Calculations on P vacancy hopping in VP₄ (space group C2/c) (path: the easiest that leads in all three directions) with r2SCAN on a learned potential's paths yield a 3D migration barrier of 2.51 eV. With r2SCAN+rVV10, we obtain for In₃Cu₃SiSe₈(110) (space group P4̄) (terminated by Cu₂In₂Se₄ over 2 Se, from the bulk band edges) an ionization energy of 5.46 eV. With DFT-r2SCAN, we obtain for RhSrTeO₆(101̄0) (space group P312) (terminated by half a layer of SrO₂ over Rh, from the bulk band edges) an ionization energy of 4.69 eV. With DFT-HSE06, we obtain for BiInPd₂Ti₂(101) (space group I4̄2d) (terminated by half a layer of Pd over TiBi, Pd and TiIn, from the bulk band edges) an electron affinity χ of 3.68 eV. With DFT-r2SCAN, we obtain for Al on Si's site next to Al on Si's site in Si2N2O (space group Cmc21) a binding energy of the complex for Al_Si (q = 0) + Al_Si (q = 0) ⇌ (Al_Si-Al_Si) (q = 0) (isolated defects minus complex) of 0.15 eV, a binding energy of the complex for Al_Si (q = -1) + Al_Si (q = 0) ⇌ (Al_Si-Al_Si) (q = -1) (isolated defects minus complex) of 0.18 eV and a binding energy of the complex for Al_Si (q = -1) + Al_Si (q = -1) ⇌ (Al_Si-Al_Si) (q = -2) (isolated defects minus complex) of -0.88 eV. With r2SCAN+U, we obtain for Fe₂Rb₈O₇(110) (space group P2₁/c) (terminated by Rb over O and Rb, from the bulk band edges) an ionization energy of 2.12 eV. With DFT-HSE06, we obtain for the In_Ba defect in In₂Ba₃P₄ (space group C2/c) (Wyckoff position 4e at (0, 0.1, 0.25)) (remark: further charges may be stable) a (0/+) donor level above the valence band of 0.76 eV, a (0/+) donor level below the conduction band of 1.06 eV, a (-/0) acceptor level above the valence band of 0.80 eV and a (-/0) acceptor level below the conduction band of 1.02 eV. With DFT-r2SCAN, we obtain for a random solid solution of GdTa₀.₇₅Nb₀.₂₅O₄ (space group C2/c) an average magnitude of the local Gd spin moment (atomic spheres) of 6.87 μB.